- WSiC2 (#156), Cu_{i}^0 defect, 36-atom cell, from the pure elements: MS2 (remark: doubtful: it includes the strain energy of another functional's geometry) defect formation energy 3.70 eV
- In4P2AsSb (Pmm2), neutral As-on-In antisite (next to 2 P and 2 Sb), 32-atom cell, from the pure elements: DFT (PBEsol) defect formation energy 1.25 eV
- Hf3NbO8 (Pmm2), neutral O vacancy (site 4 of 6), 24-atom cell, from the pure elements: SevenNet-l3i5 (machine-learned potential) defect formation energy 4.54 eV
- NbW2MoS8 (#156), Mo_{W}^0 defect (site 1 of 2), 36-atom cell, from the pure elements: PET-OMat-S (machine-learned potential) (remark: doubtful: it includes the strain energy of another functional's geometry) defect formation energy -0.20 eV
- Hf2SSe2Te (P3m1), neutral Hf interstitial, under +1.2% of biaxial strain in the (0001) plane (on the ordered crystal's own axes), 24-atom cell, from the pure elements: PBE+D3(BJ) defect formation energy -1.14 eV
- YGa2Al3N6 (#8), Ga_{Al}^0 defect (site 1 of 3), 36-atom cell, from the pure elements: DFT (PBE) defect formation energy 1.91 eV
- MoSSe (#187), Vac_{S}^0 defect, 24-atom cell, from the pure elements: PET-MAD-S 1.6+D3(BJ) (machine-learned potential) defect formation energy 3.26 eV
- ZrTa2C3 (Pmmn), neutral Zr vacancy, 24-atom cell, from the pure elements: DFT (r2SCAN) (remark: doubtful: it includes the strain energy of another functional's geometry) defect formation energy 6.24 eV
- NbVN2 (Pmm2), neutral N vacancy (next to 2 Nb and 4 V), 32-atom cell, from the pure elements: DFT (r2SCAN) (remark: doubtful: it includes the strain energy of another functional's geometry) defect formation energy 4.12 eV
- MgZn2O3 (#156), Vac_{Zn}^0 defect (site 2 of 4), 36-atom cell, from the pure elements: DFT (PBEsol) defect formation energy 6.24 eV
- MgZn2S3 (Cm), neutral Zn vacancy (site 2 of 4), 36-atom cell, from the pure elements: r²SCAN+D3(BJ)-ATM (remark: doubtful: it includes the strain energy of another functional's geometry) defect formation energy 4.88 eV
- Bi2Sb2S3Te3, Vac_{Te}^0 defect (site 2 of 3) in a sheet, 20-atom cell, from the pure elements: optB88-vdW (remark: doubtful: it includes the strain energy of another functional's geometry) defect formation energy 1.80 eV
- bct Sn (#139), Vac_{Sn}^0 defect, 32-atom cell, from the pure elements: PET-MAD-S 1.6 (machine-learned potential) defect formation energy 0.28 eV; vs experimental value: Sn (β, I41/amd): vacancy formation energy 0.51 eV
- Cd3SeTe2 (#156), Vac_{Cd}^0 defect (next to 3 Se and 1 Te), 24-atom cell, from the pure elements: revPBE (remark: doubtful: it includes the strain energy of another functional's geometry) defect formation energy 2.69 eV
- bixbyite In2O3, O_{i}^0 defect, 40-atom cell, O-rich: DFT (PBE) defect formation energy 1.69 eV
- AlF3 (#221), Vac_{F}^0 defect, 32-atom cell, Al-rich: MACE-MPA-0 (machine-learned potential) defect formation energy 1.79 eV
- NiSi (#59), C_{i}^0 defect, 32-atom cell, Ni-rich: r²SCAN+rVV10 (remark: doubtful: it includes the strain energy of another functional's geometry) defect formation energy 3.68 eV
- VO2 (#62), Va_{O}^0 defect (2-fold site), 24-atom cell, V-rich: DFT (PBEsol) defect formation energy 1.87 eV
- Cu6AlSn (#25), Vac_{Al}^0 defect, 32-atom cell, from the pure elements: PET-OMAD-S (machine-learned potential) defect formation energy 2.22 eV
- Al (#225), Vac_{Al}^0 defect, 27-atom cell, from the pure elements: AM05 (remark: doubtful: it includes the strain energy of another functional's geometry) defect formation energy 0.88 eV; vs experimental value: Al (fcc, Fm-3m): vacancy formation energy 0.68 eV (muon trapping)
- CoAl (#166), Vac_{Co}^0 defect, 32-atom cell, Co-rich: SevenNet-l3i5 (machine-learned potential) defect formation energy 1.17 eV
- SnGeSb2Te5 (Cm), neutral Sb vacancy (site 1 of 2), 36-atom cell, from the pure elements: r²SCAN+SOC (remark: doubtful: it includes the strain energy of another functional's geometry) defect formation energy 0.80 eV
- NbWS3Se (#156), Vac_{S}^0 defect (site 3 of 3), 24-atom cell, from the pure elements: DFT (PBE) (remark: doubtful: it includes the strain energy of another functional's geometry) defect formation energy 3.32 eV
- Sn4Ge7Si (#156), Si_{Ge}^0 defect (site 7 of 7), 36-atom cell, from the pure elements: DFT (r2SCAN) (remark: doubtful: it includes the strain energy of another functional's geometry) defect formation energy 0.17 eV